Computed values

Crystal; Space group; Functional; Result
orthorhombic Bi2GeO5; Cmc2_1, #36; r²SCAN; "absolute value of eQV_zz/h at the germanium nucleus 49.5 MHz; highest Ge NQR frequency 8.04 MHz"
monoclinic Ag2VF6; P2_1/c, #14; r2SCAN+U; volume magnetization μ_0M 0.095 T
trigonal BaNi2F6; P-31m, #162; r2SCAN+U; "electron mass m* in the basal (ab) plane 13 m0; electron effective mass along c 11 m0"
K3BiAs6Se12; P-3; r2SCAN+rVV10; "mean Bader basin volume V_Bader of K 21.9 Å³; mean Bader basin volume V_Bader of Bi 24.2 Å³; mean Bader basin volume V_Bader of As 22.2 Å³; mean Bader basin volume V_Bader of Se 33.7 Å³"
monoclinic Be2As2O7; C2/c, #15; r²SCAN; "hole effective mass along b 3.3 m0; hole effective mass along a direction 14° from [10−1] 10 m0; hole effective mass along a direction 3° from [101] 10 m0"
cubic PdSbF6; Fm-3m, #225; r²SCAN; "first-neighbor distance r(Sb–F) 1.95 Å; first-neighbor distance r(Pd–F) 2.25 Å"
monoclinic Ti4Nb4Mo3; C2/m, #12; r²SCAN; DOS at the Fermi level 1.16 per eV per atom
YAgZnIn; F-43m; r²SCAN; "ε_2 at 0.5 eV excluding the intraband (Drude) term 3.6; ε_2 at 0.75 eV excluding the intraband (Drude) term 6.0; ε_2 at 1 eV excluding the intraband (Drude) term 8.3; ε_2 at 1.25 eV excluding the intraband (Drude) term 15; ε_2 at 1.5 eV excluding the intraband (Drude) term 35; ε_2 at 2 eV excluding the intraband (Drude) term 27"